First-principles data

formula & symmetry & functional & result \\
\hline
silver pyrosulfate (Ag$_{2}$S$_{2}$O$_{7}$) & P$\bar{1}$ & r²SCAN shifted to the HSE06 gap & RI (long-wavelength limit) 1.73; ε$_{inf}$ 3.00; refractive index at a wavelength of 589 nm 1.75; long-wavelength birefringence 0.009; Δn at 589 nm 0.010; Abbe coefficient 60 \\
C$_{15}$H$_{17}$NO$_{3}$ & P2$_{1}$ & r²SCAN+rVV10 shifted to the HSE06 gap & RI (long-wavelength limit) 1.67; ε$_{inf}$ 2.80; refractive index at a wavelength of 589 nm 1.70; long-wavelength birefringence 0.115; Δn at 589 nm 0.127; Abbe coefficient 34 \\
CsAuSiSe3 & C2/m & r²SCAN+rVV10 shifted to the HSE06 gap & RI (long-wavelength limit) 2.25; ε$_{inf}$ 5.07; refractive index at a wavelength of 589 nm 2.37; long-wavelength birefringence 0.244; Δn at 589 nm 0.289; direct absorption onset at α = 1 μm⁻¹ 3.19 eV \\
BiRuO4 & Pc & r²SCAN shifted to the HSE06 gap & RI (long-wavelength limit) 3.52; ε$_{inf}$ 12.4; refractive index at a wavelength of 589 nm 3.84; long-wavelength birefringence 0.653; Δn at 589 nm 0.890; direct absorption onset at α = 1 μm⁻¹ 1.45 eV \\
Li2HgHfF8 & I-4 & r²SCAN shifted to the HSE06 gap & RI (long-wavelength limit) 1.57; ε$_{inf}$ 2.46; refractive index at a wavelength of 589 nm 1.58; long-wavelength birefringence 0.015; Δn at 589 nm 0.016; Abbe coefficient 69 \\
sodium hexafluoroplumbate (Na$_{2}$PbF$_{6}$) & P4$_{2}$/mnm & r²SCAN shifted to the HSE06 gap & RI (long-wavelength limit) 1.45; ε$_{inf}$ 2.11; refractive index at a wavelength of 589 nm 1.47; long-wavelength birefringence 0.028; Δn at 589 nm 0.029; Abbe coefficient 48 \\
NdBN2 & R-3c & r²SCAN shifted to the HSE06 gap & RI (long-wavelength limit) 2.39; ε$_{inf}$ 5.69; refractive index at a wavelength of 589 nm 2.48; long-wavelength birefringence 0.084; Δn at 589 nm 0.088; Abbe coefficient 19 \\
RbPuO(PO4) & C2/c & r²SCAN shifted to the HSE06 gap & RI (long-wavelength limit) 1.83; ε$_{inf}$ 3.34; refractive index at a wavelength of 589 nm 1.90; long-wavelength birefringence 0.345; Δn at 589 nm 0.466; direct absorption onset at α = 1 μm⁻¹ 3.09 eV \\
RbBiSnS3 & P21/m & r²SCAN shifted to the HSE06 gap + spin-orbit coupling & RI (long-wavelength limit) 2.78; ε$_{inf}$ 7.75; refractive index at a wavelength of 589 nm 3.21; long-wavelength birefringence 0.174; Δn at 589 nm 0.215; direct absorption onset at α = 1 μm⁻¹ 1.73 eV \\
Li$_{3}$V$_{2}$H$_{2}$P$_{4}$O$_{16}$ & P1 & r²SCAN+U shifted to the HSE06 gap & RI (long-wavelength limit) 1.82; ε$_{inf}$ 3.32; refractive index at a wavelength of 589 nm 1.47; long-wavelength birefringence 0.160; Δn at 589 nm 0.764; direct absorption onset at α = 1 μm⁻¹ 1.84 eV \\
Y2CuScTe5 & Cmc21 & r²SCAN+rVV10 shifted to the HSE06 gap & RI (long-wavelength limit) 3.57; ε$_{inf}$ 12.8; refractive index at a wavelength of 589 nm 4.02; long-wavelength birefringence 0.038; Δn at 589 nm 0.462; direct absorption onset at α = 1 μm⁻¹ 1.04 eV \\
Cs$_{3}$TiF$_{8}$ (cesium titanium fluoride) & Cmcm & r²SCAN shifted to the HSE06 gap & RI (long-wavelength limit) 1.50; ε$_{inf}$ 2.26; refractive index at a wavelength of 589 nm 1.52; long-wavelength birefringence 0.090; Δn at 589 nm 0.105; Abbe coefficient 44 \\